Computed values

[r2SCAN+rVV10] orthorhombic In₃(BF₄)F₂ (Cmcm): volume per atom = 18.6 Å3/atom
[r2SCAN+U+rVV10] KCaCu2Cl6 (P-1): volume per atom = 27.3 Å3/atom